DFT results

Formula & Space group & Method & Result \\
\hline
RaAg2MnV2O8 & P-3 & r²SCAN+U & thermal-conductivity-weighted median phonon mean free path Λ$_{50}$ at room temperature (Boltzmann transport, r2SCAN with Hubbard U) 6.7 nm; r2SCAN+U BTE 4ph share of heat-carrying phonon scattering at room temperature 31.9 % \\
NiMn2Ti3(PO4)6 & R3 & r²SCAN+U & thermal-conductivity-weighted median phonon mean free path Λ$_{50}$ at room temperature (Boltzmann transport, r2SCAN with Hubbard U) 36.1 nm; r2SCAN+U BTE 4ph share of heat-carrying phonon scattering at room temperature 16.3 % \\
rhombohedral NiGeO$_3$ & R3c & r²SCAN+U & thermal-conductivity-weighted median phonon mean free path Λ$_{50}$ at room temperature (Boltzmann transport, r2SCAN with Hubbard U) 59.0 nm; r2SCAN+U BTE 4ph share of heat-carrying phonon scattering at room temperature 3.0 % \\
Cr2O3(PO4) & P21 & r²SCAN+U & thermal-conductivity-weighted median phonon mean free path Λ$_{50}$ at room temperature (Boltzmann transport, r2SCAN with Hubbard U) 17.6 nm; r2SCAN+U BTE 4ph share of heat-carrying phonon scattering at room temperature 27.4 %; fraction of bulk lattice thermal conductivity retained at a grain size of 50 nm (300 K, r2SCAN+U) 70.6 % \\
orthorhombic MnVSbO$_6$ & Pbcn & r²SCAN+U & thermal-conductivity-weighted median phonon mean free path Λ$_{50}$ at room temperature (Boltzmann transport, r2SCAN with Hubbard U) 37.6 nm; r2SCAN+U BTE 4ph share of heat-carrying phonon scattering at room temperature 4.0 % \\
tetragonal zinc cobalt iron oxide (Zn$_3$CoFe$_8$O$_{16}$) & P-4m2 & r²SCAN+U & thermal-conductivity-weighted median phonon mean free path Λ$_{50}$ at room temperature (Boltzmann transport, r2SCAN with Hubbard U) 201.1 nm; r2SCAN+U BTE 4ph share of heat-carrying phonon scattering at room temperature 4.0 % \\
bixbyite-type Fe$_2$O$_3$ & - & r²SCAN+U & thermal-conductivity-weighted median phonon mean free path Λ$_{50}$ at room temperature (Boltzmann transport, r2SCAN with Hubbard U) 76.7 nm; r2SCAN+U BTE 4ph share of heat-carrying phonon scattering at room temperature 2.9 % \\
cubic potassium lithium copper fluoride (K$_2$LiCuF$_6$) & Fm-3m & r²SCAN+U & thermal-conductivity-weighted median phonon mean free path Λ$_{50}$ at room temperature (Boltzmann transport, r2SCAN with Hubbard U) 9.2 nm; r2SCAN+U BTE 4ph share of heat-carrying phonon scattering at room temperature 18.7 % \\
Ni34Tc3O40 & I4/mmm & r²SCAN+U & thermal-conductivity-weighted median phonon mean free path Λ$_{50}$ at room temperature (Boltzmann transport, r2SCAN with Hubbard U) 176.2 nm; r2SCAN+U BTE 4ph share of heat-carrying phonon scattering at room temperature 4.8 % \\
double perovskite Mn$_2$CrSbO$_6$ & - & r²SCAN+U & thermal-conductivity-weighted median phonon mean free path Λ$_{50}$ at room temperature (Boltzmann transport, r2SCAN with Hubbard U) 48.2 nm; r2SCAN+U BTE 4ph share of heat-carrying phonon scattering at room temperature 22.1 %; gain in phonon thermal conductivity at room temperature with a single isotope per element (r2SCAN with a Hubbard U) 0.1 % \\
tetragonal perovskite PbVO$_3$ & - & r²SCAN+U & thermal-conductivity-weighted median phonon mean free path Λ$_{50}$ at room temperature (Boltzmann transport, r2SCAN with Hubbard U) 83.8 nm; r2SCAN+U BTE 4ph share of heat-carrying phonon scattering at room temperature 9.1 % \\
monoclinic Gd$_2$MoO$_6$ & - & r²SCAN+U & thermal-conductivity-weighted median phonon mean free path Λ$_{50}$ at room temperature (Boltzmann transport, r2SCAN with Hubbard U) 26.2 nm; r2SCAN+U BTE 4ph share of heat-carrying phonon scattering at room temperature 5.0 %; gain in phonon thermal conductivity at room temperature with a single isotope per element (r2SCAN with a Hubbard U) 0.4 % \\
9R-BaMnO3 & R-3m & r²SCAN+U & thermal-conductivity-weighted median phonon mean free path Λ$_{50}$ at room temperature (Boltzmann transport, r2SCAN with Hubbard U) 37.3 nm; r2SCAN+U BTE 4ph share of heat-carrying phonon scattering at room temperature 5.6 % \\
pseudobrookite Fe$_2$TiO$_5$ & - & r²SCAN+U & thermal-conductivity-weighted median phonon mean free path Λ$_{50}$ at room temperature (Boltzmann transport, r2SCAN with Hubbard U) 87.1 nm; r2SCAN+U BTE 4ph share of heat-carrying phonon scattering at room temperature 7.9 %; fraction of bulk lattice thermal conductivity retained at a grain size of 50 nm (300 K, r2SCAN+U) 48.6 % \\
Y2Cu2O5 & Pnma & r²SCAN+U & thermal-conductivity-weighted median phonon mean free path Λ$_{50}$ at room temperature (Boltzmann transport, r2SCAN with Hubbard U) 76.4 nm; r2SCAN+U BTE 4ph share of heat-carrying phonon scattering at room temperature 4.5 % \\
triclinic Fe$_2$GeO$_5$ & P-1 & r²SCAN+U & thermal-conductivity-weighted median phonon mean free path Λ$_{50}$ at room temperature (Boltzmann transport, r2SCAN with Hubbard U) 78.8 nm; r2SCAN+U BTE 4ph share of heat-carrying phonon scattering at room temperature 3.8 %; fraction of bulk lattice thermal conductivity retained at a grain size of 50 nm (300 K, r2SCAN+U) 45.6 % \\
orthorhombic magnesium iron chromium oxide (MgFeCrO$_4$) & Imma & r²SCAN+U & thermal-conductivity-weighted median phonon mean free path Λ$_{50}$ at room temperature (Boltzmann transport, r2SCAN with Hubbard U) 180.7 nm; r2SCAN+U BTE 4ph share of heat-carrying phonon scattering at room temperature 3.4 % \\
monoclinic magnesium vanadium oxide (MgV$_3$O$_8$) & P2$_1$/c & r²SCAN+U & thermal-conductivity-weighted median phonon mean free path Λ$_{50}$ at room temperature (Boltzmann transport, r2SCAN with Hubbard U) 15.0 nm; r2SCAN+U BTE 4ph share of heat-carrying phonon scattering at room temperature 20.0 % \\
tetragonal strontium nickel molybdenum oxide (Sr$_2$NiMoO$_6$) & I4/m & r²SCAN+U & thermal-conductivity-weighted median phonon mean free path Λ$_{50}$ at room temperature (Boltzmann transport, r2SCAN with Hubbard U) 3.1 nm; r2SCAN+U BTE 4ph share of heat-carrying phonon scattering at room temperature 17.2 %; fraction of bulk lattice thermal conductivity retained at a grain size of 50 nm (300 K, r2SCAN+U) 84.8 % \\
LiNiVO4 & Imma & r²SCAN+U & thermal-conductivity-weighted median phonon mean free path Λ$_{50}$ at room temperature (Boltzmann transport, r2SCAN with Hubbard U) 33.9 nm; r2SCAN+U BTE 4ph share of heat-carrying phonon scattering at room temperature 6.0 % \\
rhombohedral magnesium chromium fluoride (MgCrF$_6$) & R-3 & r²SCAN+U & thermal-conductivity-weighted median phonon mean free path Λ$_{50}$ at room temperature (Boltzmann transport, r2SCAN with Hubbard U) 18.1 nm; r2SCAN+U BTE 4ph share of heat-carrying phonon scattering at room temperature 12.5 % \\
triclinic lanthanum bismuth nickel oxide (LaBi$_3$Ni$_4$O$_{12}$) & P1 & r²SCAN+U & thermal-conductivity-weighted median phonon mean free path Λ$_{50}$ at room temperature (Boltzmann transport, r2SCAN with Hubbard U) 18.6 nm; r2SCAN+U BTE 4ph share of heat-carrying phonon scattering at room temperature 14.3 % \\
SrCu(PO4)F & P212121 & r²SCAN+U & thermal-conductivity-weighted median phonon mean free path Λ$_{50}$ at room temperature (Boltzmann transport, r2SCAN with Hubbard U) 6.7 nm; r2SCAN+U BTE 4ph share of heat-carrying phonon scattering at room temperature 15.3 % \\
tetragonal radium strontium copper oxide (RaSrCu$_2$O$_4$) & P4/mmm & r²SCAN+U & thermal-conductivity-weighted median phonon mean free path Λ$_{50}$ at room temperature (Boltzmann transport, r2SCAN with Hubbard U) 13.3 nm; r2SCAN+U BTE 4ph share of heat-carrying phonon scattering at room temperature 5.9 %; fraction of bulk lattice thermal conductivity retained at a grain size of 50 nm (300 K, r2SCAN+U) 61.5 % \\